| formula | system | method | remark | result |
|---|---|---|---|---|
| a-InGaZnO<sub>4</sub> (low density, 4.75 g/cc) | Ga atom (bonded to 4 O; 2.85 Å from the defect) at interstitial H (charge -1; as a hydroxyl; nearest metals In at 2.7 Å, In at 2.8 Å, In at 2.8 Å, Ga at 2.8 Å and Ga at 2.9 Å) | DFT-r2SCAN | not checked against measurements; a learned potential made the glass; it may ionize in a larger cell; metals trap two of the electrons, and in HSE06 such forms are almost never as stable as charge +1; includes a lasting rearrangement of the glass; without the cell's charged background, about 0.2 eV higher per unit of positive charge; with the core hole its sign may differ | initial-state gallium 1s core-electron binding energy minus its mean value in the film without defects 0.26 eV; defect-induced initial-state shift in the Ga 1s binding energy of the same atom 0.13 eV |
| dried amorphous SiO2, with strained, exposed Si and 1.4 free OH per nm² | Hf atom (in C6H16HfN2; bonded to 2 N, and to 3 O of the surface) of reacted Hf(NEtMe)4 (split into C6H16HfN2 (on O and Si) and 2 × C3H8N (on Si)), coverage 0.69 per nm² | r²SCAN+rVV10 | one small patch, and a learned potential made the glass; the surface is metastable, as it has a lower form; other products may be lower | Hf-N bond length (min) 2.03 Å; maximum Hf–N bond length 2.36 Å; distance from Hf to the nearest surface O atom 1.94 Å; Hf-O bond length to surface (max) 2.05 Å; z coordinate relative to the highest non-hydrogen atom of the slab without adsorbate 0.4 Å |